We ran r2SCAN on an O atom (bonded to 3 In and 1 Zn; 2.80 Å from the defect) at an O vacancy holding two H (charge 0; as two H on metals; the missing O was bonded to 2 In and 2 Zn; nearest metals Zn at 1.9 Å, In at 2.1 Å, In at 2.2 Å, Zn at 3.0 Å and Zn at 3.3 Å) in a-In-Zn-O (cation ratio In:Zn = 1:2) (remark: such values missed their lab check; a learned potential made the glass) and found that its ¹⁷O quadrupole coupling C_Q (eQV_zz/h) is 2.53 MHz and its asymmetry ηQ of the quadrupole coupling tensor is 0.88.
When NiLuGe in Pnma, #62 (r2SCAN-relaxed structure, b < a < c) is calculated with PBEsol, the product of bulk resistivity and electron mean free path for current along a, with constant mean free path is 18.5 ×10⁻¹⁶ Ω m², the ρ₀λ product along b (constant mean free path approximation) is 10.8 ×10⁻¹⁶ Ω m², the c-axis ρ₀λ figure of merit in the constant-mean-free-path approximation is 24.2 ×10⁻¹⁶ Ω m² and the constant-mean-free-path ρλ (harmonic mean over the three principal axes) is 15.9 ×10⁻¹⁶ Ω m².
We ran r2SCAN on a free-standing 0.48 nm diameter [100] nanowire of IrAl in Pm-3m (4 atoms per repeat, as Al2Ir2, 300 K, current along the wire) (remark: not checked against measurements; magnetic here, unlike the bulk, perhaps spuriously) and found that its Sharvin conductance is 2.00 G₀, its G_ballistic/A is 0.864 ×10¹⁵ S/m², its Sharvin conductance per unit area relative to the bulk value is 2.68, its σ/σ_bulk in the constant relaxation time approximation with τ = τ_bulk is 3.43 and its G↑/(G↑ + G↓) in the ballistic limit (↑ = majority spin) is 50 %.
When a free-standing (110) film of 7 cation layers cut from tetragonal (P42/nmc) Hf0.5Zr0.5O2 (indexed on a 3.6 × 3.6 × 5.2 Å cell, Hf and Zr in alternate planes, bare) is calculated with one-shot HSE06 on r²SCAN+rVV10 orbitals and geometries (remark: not checked against measurements), the energy of the parent bulk crystal relative to the bulk monoclinic (P21/c) phase is 125.9 meV per cation.
When the reaction Co(tmeda)Cl2* + AlI2* → Co(tmeda)Cl* + AlClI2* on Al/Co-terminated CoAl(110) (tmeda: tetramethylethylenediamine) is calculated with harmonic transition-state theory on rev-vdW-DF2 (remark: this method missed its lab check on barriers; a bond is so stretched that an adsorbate may be little more than its pieces; the barrier may be far too high, as the path may not begin at the reactant's lowest pose; further bonds break past the saddle), the log10 of the forward rate coefficient in s⁻¹ per surface site at 200 °C, for unit coverages of the reactants is 2.1, the log10 of the forward rate coefficient in s⁻¹ per surface site at 300 °C, for unit coverages of the reactants is 3.9 and the log10 of the forward rate coefficient in s⁻¹ per surface site at 400 °C, for unit coverages of the reactants is 5.1.
We ran r²SCAN+rVV10//rev-vdW-DF2 on surface-bound NH2 on the mixed Ru/Si-terminated (110) plane of RuSi with the CsCl crystal structure (supercell area of 0.97 nm²) (remark: not checked against measurements) and found that its integral formation energy per adsorbate at 1.0 nm⁻², NH3(g)/H2(g) references is -0.32 eV, its integral formation energy per adsorbate at 4.1 nm⁻², NH3(g)/H2(g) references is -0.27 eV, its integral formation energy per adsorbate at 6.2 nm⁻², NH3(g)/H2(g) references is -0.20 eV, its integral formation energy per adsorbate at 8.2 nm⁻², NH3(g)/H2(g) references is -0.13 eV, its integral formation energy per adsorbate at 10.3 nm⁻², NH3(g)/H2(g) references is -0.10 eV and its integral formation energy per adsorbate at 12.3 nm⁻², NH3(g)/H2(g) references is -0.03 eV.
When the reaction Cu(CH3)* + H* → Cu* + CH4* on Al-terminated θ-CuAl2(001) is calculated with harmonic transition-state theory on RPBE//rev-vdW-DF2 (remark: the saddle is only one stage's, and another may be higher; a lower minimum lies just before the saddle; DFT didn't follow the whole path), the log10 of the forward rate coefficient in s⁻¹ per surface site at 200 °C, for unit coverages of the reactants is 4.3, the log10 of the forward rate coefficient in s⁻¹ per surface site at 300 °C, for unit coverages of the reactants is 5.7 and the log10 of the forward rate coefficient in s⁻¹ per surface site at 400 °C, for unit coverages of the reactants is 6.8.
We ran rev-vdW-DF2 on the reaction Ir(acac)(CO)2(g) + 3 O3(g) → Ir(s) + 7 CO(g) + 7/2 H2(g) + 3 O2(g) (acac: acetylacetonate) (remark: this method missed its lab check, putting depositions too far uphill) and found that its reaction energy from total electronic energies is -1.69 eV, its Gibbs free energy of reaction at 200 °C and 1 bar partial pressure of each gas is -9.27 eV, its Gibbs free energy of reaction at 300 °C and 1 bar partial pressure of each gas is -10.63 eV and its Gibbs free energy of reaction at 400 °C and 1 bar partial pressure of each gas is -11.98 eV.
When Fe_Al in alpha-aluminum oxide in R-3c, #167 (neutral defect with 5 unpaired electrons, concentration 1 × 10²⁰ cm⁻³, directionally averaged) is calculated with PBEsol (partly with r²SCAN force constants) + T-matrix and Boltzmann transport (remark: the same calculation in r2SCAN missed its lab check; leaves out scattering by the defect's spin or reorientation), the reduction in lattice thermal conductivity at room temperature is 13 % and the 1/κ_defective − 1/κ_pristine at room temperature is 4.2 m K/kW.
When an O atom (neighbours Ga at 1.89 Å (which has 5 O), Zn at 2.11 Å (4 O), In at 2.18 Å (6 O), In at 2.20 Å (6 O)) in amorphous InGaZnO4 (defect-free, quenched sample 4, 1 eV broadening, energy scale calibrated to ZnO's measured peak) is calculated with r²SCAN with a full core hole (remark: such values missed their lab check; a learned potential made the glass), the onset energy of the oxygen K-edge NEXAFS spectrum at the 0.25 Mb level is 531.85 eV, the O K-edge absorption centroid position in the 528–548 eV window is 538.70 eV, the X-ray absorption peak energy Ep (O K edge, 1st of 2 peaks) is 534.0 eV and the E_peak (O K-edge XAS, 2nd of 2 peaks) is 539.2 eV.
We ran optB88-vdW//rev-vdW-DF2 on NH2NH* → NHNH* + H* on Ni(111) (remark: the same calculation in rev-vdW-DF2 missed its lab check) and found that its ETS − EIS, with the adsorbed reactant as initial state is 1.32 eV.
We ran rev-vdW-DF2 on SiHCH2CHCH2(a) → SiCH2CHCH2(a) + H(a) on the Si-terminated (111) face of CoSi2 and found that its TS Si···H distance (bond cleavage) is 1.94 Å, its transition-state imaginary-mode wavenumber with immobile slab atoms, sign dropped is 927 cm⁻¹, its q_Bader(ads) at the TS is -0.34 e and its ZPE difference between transition state and initial state is -0.09 eV.
We ran r2SCAN on a nearest-neighbor F_O–V_Si pair in α-quartz silica in P3221, #154 (net charge -1 e) and found that its O Bader charge (one atom, 3.3 Å from the defect center) is -1.61 e, its Si Bader charge averaged over 2 atoms located 3.6 Å from the center of the defect is 3.21 e, its O Bader charge (one atom, 3.6 Å from the defect center) is -1.62 e, its Si Bader charge (one atom, 3.7 Å from the defect center) is 3.22 e, its O Bader charge averaged over 2 atoms located 3.9 Å from the center of the defect is -1.60 e and its O Bader charge (one atom, 4.0 Å from the defect center) is -1.60 e.
When a Ge vacancy near the interface of pseudomorphic Si0.5Ge0.5 on Si(001) (7.8 Å into the Si0.5Ge0.5 from interface 1, at a site bonded to 2 Ge + 2 Si) is calculated with HSE06 (remark: one site in one model; shallow levels aren't counted; a nearby site is lower; a lower state of another sort isn't counted), the equilibrium trap charge state with the Fermi level at Ev of Si0.5Ge0.5 is 0.00 e and the stable charge state for the Fermi level at the Si0.5Ge0.5 conduction band minimum is -2 e.
When the aqueous oxidation of the Si-H bond of SiH(GeH3)F-H (a cluster model of SiGe) by peracetic acid (3 further explicit waters, etchant at 1 mol/L, multistep oxidation) is calculated with ωB97M-V/SMD//B3LYP-D4 (remark: this method missed its lab check; the change with temperature is unreliable), the Gibbs energy of activation at 80 °C taken as the largest increase from the reactants or any preceding minimum is 100.1 kJ/mol and the log₁₀(k_TST/s⁻¹) per bond (80 °C, [etchant] = 1 M) is -1.9.
When the elementary step cyclo[CH2CH2CH2CHCH]* → cyclo[CH2CH2CHCHCH]* + H* on the Rh(111) surface is calculated with harmonic transition-state theory on r²SCAN+rVV10//rev-vdW-DF2 (remark: the same calculation in rev-vdW-DF2 missed its lab check on barriers; the slab's lower magnetic state isn't used), the log₁₀ of the forward rate constant kf (s⁻¹) at 200 °C is 10.0, the log₁₀ of the forward rate constant kf (s⁻¹) at 300 °C is 10.5, the log₁₀ of the forward rate constant kf (s⁻¹) at 400 °C is 10.8, the log10(k_rev/s⁻¹) at 300 °C, per site at unit coverages is 6.2 and the log10 of the reaction probability per incident gas molecule at 300 °C is 0.0.
We ran PBEsol on tetragonal (P42/nmc) ZrO2 (clamped to the polar phase's (101) plane at +2% biaxial strain, in its own lowest orientation) (remark: not checked against measurements) and found that its shortest edge length of the pseudo-cubic unit cell is 5.066 Å, its median of the three pseudocubic lattice parameters is 5.152 Å and its largest pseudocubic lattice parameter is 5.208 Å.
We ran r²SCAN+rVV10//rev-vdW-DF2 on the reaction Rh(acac)(CO)2* → Rh(CH3C(O)CHC(CH2)O)(CO)2* + H* on Si-terminated MnP-type RhSi(011) (axes b < a < c) (acac: acetylacetonate) (remark: the same calculation in rev-vdW-DF2 missed its lab check) and found that its ETS − EIS, with the adsorbed reactant as initial state is 0.33 eV and its saddle-point energy with respect to the gaseous reactant is -2.96 eV.
We ran HSE06 on interstitial H next to interstitial O in β-Ga2O3 in C2/m (in its lowest form at each charge) (remark: not checked against measurements) and found that its trace of the relaxation volume tensor for q = +1, EF at the VBM is 10.8 Å3, its V_rel (q = +1, EF = CBM) is 18.3 Å3, its gradient of formation energy against tensile biaxial strain, (001) plane, charge +1, p-type limit (EF at VBM) is -186 meV/% and its strain derivative of the defect formation energy under uniaxial tension along [100], charge state +1, Fermi level at the VBM is -18 meV/%.
We ran ωB97M-V/SMD//B3LYP-D4 on the aqueous cleavage of the Ge-H bond of GeH(GeH3)2-H (a cluster model of germanium) by HO2⁻ (keeping its O-O bond) (microsolvated by 3 extra waters, 1 mol/L etchant, direct reaction without forming an adduct, not the most favorable path found) (remark: this method missed its lab check; ωB97M-V's barriers for Ge and SiGe are far above those from measured etch rates) and found that its Gibbs energy of activation at 25 °C taken as the largest increase from the reactants or any preceding minimum is 134.2 kJ/mol.
When the step in which adsorbed MoI4 and adsorbed SiCl3 react to give adsorbed MoI3 and adsorbed SiCl3I on Si-terminated Mo3Si(110) is calculated with optB88-vdW//rev-vdW-DF2 (remark: this method puts whole depositions too far uphill; an adsorbed state has a lower form, perhaps behind a barrier), the ΔE of reaction with adsorbates at infinite separation is 0.61 eV.
We ran r2SCAN on the V_Ni–H complex in trinickel aluminide in Pm-3m, #221 (remark: not checked against measurements; run without spin, though r2SCAN would give the crystal moments) and found that its log₁₀ cv for 50% H trapping at 100 °C (cv in vacancies per host atom) is -4.7, its log₁₀ cv for 50% H trapping at 400 °C (cv in vacancies per host atom) is -3.0 and its log₁₀ cv for 50% H trapping at 800 °C (cv in vacancies per host atom) is -2.3.
When the gas-phase ion-pair formation e⁻ + AlCl(SH) → Al(SH)⁺ + Cl⁻ + e⁻ is calculated with r²SCAN-D4//ωB97X-D3(BJ) (remark: not checked against measurements), the thermochemical reaction threshold ΔE(0 K) is 8.39 eV.
We ran harmonic transition-state theory on RPBE//rev-vdW-DF2 on the reaction Ta(N(CH3)2)2(NH3)* → Ta(N(CH3)2)2* + NH3* on N-terminated ε-TaN(10-11) and found that its log₁₀ of the forward rate constant kf (s⁻¹) at 200 °C is 9.6, its log₁₀ of the forward rate constant kf (s⁻¹) at 300 °C is 10.5, its log₁₀ of the forward rate constant kf (s⁻¹) at 400 °C is 11.1 and its log10(k_rev/s⁻¹) at 300 °C, per site at unit coverages is 0.4.
We ran r2SCAN on an In atom (bonded to 5 O; 3.51 Å from the defect) (the higher in shift of 2 such) at interstitial H (charge +1; as a hydroxyl; nearest metals In at 2.5 Å, In at 2.7 Å, Zn at 2.7 Å, In at 2.9 Å and In at 3.1 Å) in amorphous mixed oxide of indium, gallium and zinc in the atomic proportions 10:1:1 (remark: not checked against measurements; a learned potential made the glass; without the cell's charged background, about 0.2 eV higher per unit of positive charge; with the core hole its sign may differ) and found that its ΔEB(In 1s, initial state) with respect to the pristine-film In average is 0.16 eV and its initial-state ΔBE(In 1s) vs. the same atom without the defect is 0.09 eV.
We ran HISS on a normal C-C bond near the interface between SiO2 and the polar faces of 4H-SiC (model 4) (1.1 Å into the 4H-SiC from interface 1, the Si face, (0001), of 4H-SiC against SiO2, total charge 0, reaction: C-C + H2 → C-H + H-C) (remark: one path at one site in one model; not checked against measurements) and found that its IS energy referenced to the separated reactants, neutral site and gas-phase H2 is 0.18 eV, its transition-state energy relative to the isolated neutral site and gas-phase H2 is 3.71 eV and its formation energy of the final state from the neutral site and gas-phase H2 is -0.32 eV.
When a Ti atom (in Cl3Ti; bonded to 3 Cl, and to 2 O of the surface) of reacted TiCl4 (split into Cl3Ti (on Hf and O) and Cl (on Hf)) on clean monoclinic HfO2(001) surface (surface coverage 0.95 nm⁻²) is calculated with PBEsol ΔSCF on r²SCAN+rVV10 geometries (remark: its lab check passed, but had no case like this; the surface is metastable, as it has a lower form; its calibration, in a metal, may not carry over; other products may be lower; less sure, as electrons probably drifted into a level that the hole pulls down; less sure for a transition metal in a compound), the titanium 2p3/2 ionisation energy referred to the adsorbate-free surface's vacuum level after calibration against a single measured line is 462.94 eV.
We ran HSE06 on K_Al in w-aluminum nitride (ground-state configuration in each charge state) (remark: not checked against measurements) and found that its thermodynamic transition level ε(-1/-2) relative to the valence band maximum at a hydrostatic volumetric strain of -1.5% is 2.211 eV, its thermodynamic transition level ε(-1/-2) relative to the valence band maximum at a hydrostatic volumetric strain of +1.5% is 2.163 eV, its thermodynamic transition level ε(-1/-2) relative to the valence band maximum under -2% biaxial strain in the (001) plane is 2.411 eV, its thermodynamic transition level ε(-1/-2) relative to the valence band maximum under +2% biaxial strain in the (001) plane is 1.934 eV, its ε(-1/-2) − E_VBM for the lowest-energy orientation under [100] uniaxial stress at -1% strain is 2.243 eV and its ε(-1/-2) − E_VBM for the lowest-energy orientation under [100] uniaxial stress at +1% strain is 2.146 eV.
When Pca2₁ HfO2 with 9.38% Ti on the cation sites (zero pressure, single Hf29Ti3O64 SQS realization, uniform (no nucleation or domain walls) switching through the tetragonal phase) is calculated with r²SCAN+rVV10 (remark: this method missed its lab check; the tetragonal structure is distorted; real films switch at far lower fields), the intrinsic coercive field from the maximum slope of the switching path, forward is 11.7 MV/cm and the backward intrinsic coercive field (maximum-slope estimate from the switching path) is 19.1 MV/cm.
We ran rev-vdW-DF2//r²SCAN+rVV10 on the reaction Ge2H6(g) → GeH3* + GeH3* (dissociative adsorption; GeH3 goes to the Si atom and GeH3 to the Ge atom) at the two atoms of one dimer (bare Si and bare Ge) on otherwise H-terminated Si0.5Ge0.5(001)-(2×1), coherently strained to Si (−2.0% strain) (2.36 nm² supercell) (remark: r2SCAN+rVV10 missed its lab check on barriers; a lower path may exist; one random arrangement of the alloy; other bonds change too; the product isn't quite the equation's) and found that its energy barrier of the reverse step is 1.04 eV.
We ran ωB97M-V with measured sublimation enthalpies on the reaction MoO2Br2(g) + 2/9 (CH3)3CNH2(g) → Mo(s) + 8/9 CO2(g) + 1/9 N2(g) + 2 HBr(g) + 2/9 H2O(g) (remark: this method missed its lab check) and found that its enthalpy of reaction at 298 K is 0.08 eV.
We ran r2SCAN on the V_Ir–O complex in iridium monosilicide in Pnma, #62 (O coordinated by 2 Si and 1 Ir, vacancy formation energy included, O referenced to O2 gas and removed Ir to elemental Ir) (remark: not checked against measurements) and found that its solution energy E_sol excluding zero-point energy is -0.42 eV and its ZPE-corrected solution energy is -0.38 eV.